{"formula": "Hf2MnRh", "sg": "Fm-3m, cubic", "xc": "DFT-r2SCAN", "DOS at EF with SOC [per eV per atom]": 0.21, "E_coh with spin-orbit coupling [eV per atom]": 5.63}